{"compound": "BaTiO3", "space_group": "Pm", "system": "neutral Ba vacancy, under -1% of biaxial strain in the (001) plane, 30-atom cell, from the pure elements", "method": "WC", "remark": "doubtful: it includes the strain energy of another functional's geometry", "E_form [eV]": 9.47}
{"compound": "ZrHfAl₄C₅", "space_group": "R3m", "system": "neutral aluminum monovacancy (V_Al) (site 1 of 4), 33-atom supercell, elemental reference states", "method": "DFT-PBE", "E_form [eV]": 6.09}